DFT results

Within optB88-vdW//rev-vdW-DF2, the reaction Al(N(CH3)2)(MeCp)* → Al(MeCp)* + N(CH3)2* on Al/Sc-terminated Al3Sc(111) (remark: this method puts whole depositions too far uphill) is found to have a reaction energy at infinite separation of the adsorbed species of 0.28 eV.

The etch step *IrO + *O → IrO2(g) (the Ir is an adatom, and takes O from the terrace) on Ir(111) with a terrace O density of 1.0 per nm² (lateral cell area of 1.02 nm²) was studied in RPBE//r²SCAN+rVV10 (remark: not checked against measurements; a structure isn't fully relaxed), where its ΔE_rxn with the product adsorbed in its lowest-energy form found equals 0.11 eV.